r2SCAN+rVV10 gives a 3-atom Mn cluster on α-cristobalite SiO2(101) with 4.9 single silanols per nm² (lowest flat-lying form) a shortest Mn-Mn distance within the cluster of 2.69 Å, a shortest distance to a surface O atom of 2.24 Å, a net Bader charge on the cluster of 0.34 e, a net Hirshfeld spin moment on the cluster of 14.9 μB and an adhesion energy against the free cluster frozen in this shape (positive if bound) of 1.08 eV.
r2SCAN ΔSCF on r2SCAN+rVV10 geometries gives a surface W atom (bonded to 10 W, and to Hf of the adsorbate; 0.1 Å below the adsorbate-free surface's top heavy atom) beside intact adsorbed Hf(OMe)4 on pristine W(110) (θ = 0.88 nm⁻²) (remark: its lab check passed, but had no case like this) a core-level W 4f7/2 binding energy (from the Fermi level, calibrated to one measured line) of 30.74 eV, a core-level W 4f7/2 binding-energy shift (relative to the substrate's own line) of -0.65 eV, an initial-state part of the W 4f7/2 shift (relative to the substrate's own line) of -0.57 eV and a final-state (screening) part of the W 4f7/2 shift (relative to the substrate's own line) of -0.08 eV.
PBEsol ΔSCF on r2SCAN+rVV10 geometries predicts that an I atom (bonded to Si; accepting an H bond from N) of intact adsorbed SiH2I2 on NH2- and NH-covered beta-phase Si3N4(0001) (6.0 and 6.0 per nm², respectively) (θ = 0.67 nm⁻²) (remark: its lab check passed, but had no case like this) has a core-level I 3d5/2 binding energy (from the vacuum level of the adsorbate-free surface, calibrated to one measured line) of 622.65 eV.
HSE06 on r2SCAN geometries predicts that a Zn atom (bonded to 4 O at 1.98 to 2.03 Å) in a-In–Ga–Zn–O with cation ratio In:Ga:Zn = 2:1:2 (sample 2, generated by quenching, no defect introduced) (remark: such values missed their lab check; a learned potential made the glass) has a quadrupole coupling C_Q of ⁶⁷Zn of 35.4 MHz.
rev-vdW-DF2 gives an adlayer of Cp on Si-terminated C49-TiSi2(021) (axes a < c < b) (1.9 nm² surface supercell) a work function (2.1 per nm²) of 4.08 eV, a mean Bader charge per adsorbate (2.1 per nm²) of -0.63 e, a work function (2.6 per nm²) of 4.01 eV, a mean Bader charge per adsorbate (2.6 per nm²) of -1.13 e, a work function (3.2 per nm²) of 4.22 eV and a mean Bader charge per adsorbate (3.2 per nm²) of -0.75 e.
r2SCAN+rVV10 gives Y/P co-doped tetragonal Hf0.5Zr0.5O2 (P42/nmc) with 9.38% Y and 9.38% P on the cation sites (cell and ions relaxed to zero stress, single Hf13Zr13Y3P3O64 SQS cell) (remark: the tetragonal cell is distorted, and is tetragonal only on average) a volume per cation site of 33.75 Å³.
r2SCAN+rVV10 gives the etch step (*Si)3SiBr + Br(g) → (*Si)2SiBr2 + *Si• (Br• breaking the Si-Si back bond) on Si(111), with one Br on each top Si atom (1.15 nm² cell) (remark: not checked against measurements; a ligand bridges two atoms, which the equation doesn't show; its electronic state is in doubt; other bonds change too; the product isn't quite the equation's; without the halogen atom's spin-orbit coupling) a reaction energy (from the separated reactants to the product) of 2.02 eV.
r2SCAN ΔSCF on r2SCAN+rVV10 geometries gives a Cl atom (in Cl4Mo; bonded to Mo, and to Ni of the surface) of reacted MoCl5 (split into Cl4Mo (on Ni and Si) and Cl (on Si)) on bare NiSi(010), in the setting Pnma, whose b is the shortest axis (coverage 0.89 per nm²) (remark: not checked against measurements; the thin slab distorts; the surface is metastable, as it has a lower form; other products may be lower) a core-level Cl 2p3/2 binding-energy shift (relative to Cl bonded to H in gaseous HCl, after adding the adsorbate-free surface's work function) of -4.31 eV, an initial-state part of the Cl 2p3/2 shift (relative to Cl bonded to H in gaseous HCl, after adding the adsorbate-free surface's work function) of -0.37 eV and a final-state (screening) part of the Cl 2p3/2 shift (relative to Cl bonded to H in gaseous HCl, after adding the adsorbate-free surface's work function) of -3.94 eV.
r2SCAN with semicore states predicts that an In atom (bonded to 5 O at 2.10 to 2.25 Å) in amorphous In-Ga-Zn oxide (In:Ga:Zn = 3:1:1) (defect-free, quenched sample 2) (remark: such values missed their lab check, which had only other elements; a learned potential made the glass) has a quadrupole coupling C_Q of ¹¹⁵In of -195 MHz.
DFT (LDA) predicts that antipolar orthorhombic Pbca Hf0.5Zr0.5O2 with a titanium cation fraction of 3.12% (cell and ions relaxed to zero stress, single Zr16Hf15TiO64 SQS cell) (remark: not checked against measurements) has an energy relative to the polar Pca21 phase of -15.3 meV per formula unit.
r2SCAN + Boltzmann transport with a constant mean free path predicts that half-Heusler AuBiCa (at the r2SCAN equilibrium geometry) (remark: this method missed its lab check; without dispersion, so weakly bound layers or chains may lie too far apart) has an ordinary weak-field Hall coefficient at 295 K (negative if electron-like) of -69.6 ×10⁻¹⁰ m³/C.
RPBE//r2SCAN+rVV10 predicts that the reaction SiH4(g) → SiH3* + H* (dissociative adsorption; SiH3 goes to the C atom and H to the Si atom) at an atom of a step's edge and a top atom bonded to it (bare Si and bare C) on otherwise H-terminated 4H-SiC(000-1) with bilayer steps (surface cell area 2.62 nm²) (remark: r2SCAN+rVV10 missed its lab check on barriers) has an activation barrier (from the adsorbed state) of 0.19 eV, a transition-state energy (relative to the separated reactants) of 0.37 eV, a reverse barrier of 2.68 eV and an overall barrier (largest rise from any state to a later one) of 0.37 eV.
r2SCAN-D4//ωB97X-D3(BJ) predicts that the gas-phase dissociative electron attachment e⁻ + B(CH2SiMe3)Cl2 → B(CH2SiMe3)Cl⁻ + Cl (remark: not checked against measurements) has a thermochemical threshold energy at 0 K of 4.66 eV.
r2SCAN-D4//ωB97X-D3(BJ) predicts that gaseous InCl2(OtBu) (name: (tert-butoxo)dichloroindium) (remark: not checked against measurements) has a vertical ionization energy of 9.66 eV, a vertical electron affinity of 0.81 eV, an adiabatic electron affinity of 2.16 eV and an anion vertical detachment energy of 3.24 eV.
HSE06 on r2SCAN geometries predicts that an O atom (bonded to 3 Ga at 1.83 to 2.19 Å) (the higher in coupling of 2 such) in amorphous form of Ga2O3 (sample 3, generated by quenching, no defect introduced) (remark: such values missed their lab check; a learned potential made the glass) has a quadrupole coupling C_Q of ¹⁷O of 5.10 MHz.
ωB97M-V//ωB97X-D3(BJ) predicts that the reaction Ru(CO)2(NH3)(g) + e⁻ → Ru(CO)2⁺(g) + NH3(g) + 2e⁻ (remark: not checked against measurements; unsure, as CCSD(T) disagrees) has a thermochemical threshold energy at 0 K of 8.57 eV.